triclinic CuFNbO3(001) surface (space group P-1), O termination above O and Cu, from the bulk band edges / r²SCAN / ionization energy 6.7 eV
triclinic CrO5Ti2(010) surface (space group P-1), O termination above O and 2 Ti, from the bulk band edges / HSE / ionization energy 5.2 eV
LuAsO4 (space group I41/amd), (100) surface, ending in O over LuAsO2 / r²SCAN / outer atoms move out from slab middle (O) -0.01 Å
Bi6SeO12 (space group R-3), F on O's site, site 18f at 0.04 0.16 0.89 / r²SCAN with HSE06 band edges (remark: further charges may be stable) / transition level above valence band (+1/-1) 1.28 eV / transition level below conduction band (+1/-1) 1.75 eV
Ge, beryllium diffusing interstitially, q = +2 / HSE / migration barrier (in all three dimensions) 0.10 eV
cubic SmZn(100) surface (space group Pm-3m), Zn termination above Sm and, on the other side, Sm termination above Zn / r²SCAN / mean surface energy 1.25 J/m² / mean tensile surface stress averaged over directions 0.8 N/m
zircon (O4SiZr), defect pair of an aluminum atom occupying a silicon lattice site and a fluorine atom occupying an oxygen lattice site / r²SCAN / binding energy (positive if they attract) (Al_Si(-1) + F_O(+1) → Al_Si–F_O(0)) 1.04 eV / binding energy (positive if they attract) (Al_Si(-1) + F_O(0) → Al_Si–F_O(-1)) 0.76 eV
monoclinic Ba2LiN4Re (space group P2_1/m), lanthanum atom occupying a barium lattice site, 2e site (0.76, 0.25, 0.95) / r²SCAN with HSE06 band edges / transition level below conduction band (+1/0) 0.05 eV
orthorhombic SSn (space group Cmcm) / r²SCAN+rVV10 / calculated layer band gap 1.72 eV / calculated layer least direct gap 1.76 eV / calculated layer band gap with spin-orbit coupling 1.71 eV
triclinic PbC12N4H10Br2 (space group P-1), oxygen atom occupying a nitrogen lattice site, 2i site at (0.49, 0.56, 0.47) / HSE (remark: further charges may be stable) / transition level above valence band (+1/0) 0.93 eV / transition level below conduction band (+1/0) 1.56 eV
CaMgMnF6 (space group P-31c), (10-12) surface, ending in F over F and F, from the bulk band edges / r²SCAN+U / ionization energy 7.1 eV
AsIn, arsenic-on-indium antisite defect / r²SCAN+rVV10 with HSE06 band edges (remark: further charges may be stable) / transition level above valence band (+2/+1) 0.15 eV / transition level below conduction band (+2/+1) 0.27 eV
monoclinic AlB2BiO6(001) surface (space group C2), half a layer of Bi termination above O, from the bulk band edges / r²SCAN / ionization energy 5.7 eV
trigonal BaCaGe2Zn2(10-12) surface (space group P-3m1), Ge termination above Zn / r²SCAN / tensile surface stress averaged over directions 0.8 N/m
tetragonal Ni3Pt(102) surface (space group P4/mmm), Ni3Pt termination above Ni3Pt / r²SCAN / moment within spheres of topmost atoms (Ni) 0.94 μB
monoclinic BrGaPo (space group P2_1/c) / r²SCAN+rVV10 / energy above hull 20 meV/atom / cohesive energy 2.88 eV/atom / density 6.07 g/cm³ / formation energy with spin-orbit coupling -0.514 eV/atom